Computed values

amorphous SiO2 with 4.1×10¹⁴ OH/cm², reaction O-[C3H9Si]* + Y(MeCp)3 → O-Y(MeCp)2* + [C3H9Si]MeCp (Y(MeCp)3 = tris(methylcyclopentadienyl)yttrium) at a full inhibitor layer of (dimethylamino)trimethylsilane (bound by SiMe3(NMe2) + H* → SiC3H9* + C2H7N; 2.8 per nm²), 1.45 nm² supercell
functional: r²SCAN+rVV10
remark: one patch of a glass that a learned potential made; the slab has a lower form
Bader charge of the reacting O atom at the transition state: -1.65 e
Bader charge of the reacting Si atom at the transition state: 2.87 e
Bader charge of the reacting Y atom at the transition state: 2.02 e
Bader charge of the reacting C atom at the transition state: -0.37 e